Computed values

| Compound | Case | Functional | Remark | Solute segregation energy to the energetically preferred site from a substitutional site in bulk WSi2 (negative if bound) [eV] |
|---|---|---|---|---|
| Si-site S at the symmetric tilt grain boundary with (114) boundary plane and [1-10] tilt axis in C11b WSi2 | solute coverage of one atom per 0.82 nm² | PBEsol | not checked against measurements | -1.31 |